Computed values

| Formula | Space group | Functional | Remark | mh* (harmonic average over directions) [mₑ] |
|---|---|---|---|---|
| Na3AgAu2F6 | C2/m | r²SCAN | doubtful | 7.593 |